rhombohedral ordered Hf0.25Zr0.75Se2 (R-3m), freestanding sheet, 2-layer-thick film | rVV10 | valence band maximum below the vacuum level: 5.7 eV
Se2 V1, substitutional I on the Se site (I_Se) in a sheet, 4.17% I substitution | HSE06 (remark: doubtful) | valence band maximum below the vacuum level: 5.9 eV
ordered HfS1.5Te0.5, freestanding sheet | HSE06 | valence band maximum below the vacuum level: 5.4 eV
Mg1 O4 Sn3, neutral Mg monovacancy (VMg) in a sheet, 32 atoms per supercell | HSE06 (remark: doubtful) | valence band maximum below the vacuum level: 5.8 eV
α-quartz SiO2 (P3221), (0001) surface, 7.3 Å film | r2SCAN | valence band maximum below the vacuum level: 8.8 eV; vs observed: SiO2 (amorphous): ionisation energy = 9.4 eV
orthorhombic ordered Mg0.5Zn0.5Se (010) surface (Pmc21), 7.1 Å thin film | HSEsol | valence band maximum below the vacuum level: 6.6 eV
orthorhombic Ge2 Sn1 (100) surface (Imma), 8.4 Å layer with hydrogen surface passivation | optB88-vdW | valence band maximum below the vacuum level: 4.7 eV
B2 KF (110) surface, 13.5 Å thin film | HSE06 | valence band maximum below the vacuum level: 6.8 eV; vs observed: KF (Fm-3m): ionisation energy = 10.44 eV (photoelectric threshold)